At the r2SCAN level, tetragonal ordered Mg0.5Cd0.5SiAs2 (I-4) shows a density ρ of 4.32 g/cm3, an energy above the convex hull of competing phases of -2 meV/atom and a cohesive energy of 3.26 eV per atom. At the r2SCAN level, interstitial Be in Pt7Ag3 (Amm2) shows a binding energy of a single interstitial Be atom of 0.58 eV, a volume change on inserting one Be atom of 11.4 Å^3 and a total magnetic moment of the cell with one extra Be atom relative to the pristine cell of 0.00 μ_B.